- spinel ZnCr<sub>2</sub>Se<sub>4</sub>: GGA-PBE enthalpy of formation -0.59 eV per atom
- TiBeSi [P-6m2]: GGA-PBE ρ 3.69 g/cm^3, energy above the convex hull of competing phases 5 meV per atom, cohesive energy E<sub>c</sub> 5.06 eV per atom, total density of states (TDOS) at E<sub>F</sub> 0.23 per eV per atom